Calculated properties

wurtzite GaN (P63mc), Mn–N complex (Mn_{Ga}–N_{i}), charge 0, spin 5/2, about C1 symmetry, nucleus: Ga with 4 N at 1.91 to 1.96 Å, 3.38 Å from the atom with the most spin
functional: HSE06
remark: a state with opposed spins is lower; not HSE06's ground state
e²qQ/h for ⁶⁹Ga: 33.4 MHz
quadrupole asymmetry parameter: 0.34
integrated spin magnetization in the atom's Voronoi volume: 0.036 electrons
s-orbital spin population in the atom's PAW sphere: 0.010 electrons
PAW-sphere p spin population of the atom: 0.031 electrons
Nd↑ − Nd↓ in the atom's PAW sphere: 0.008 electrons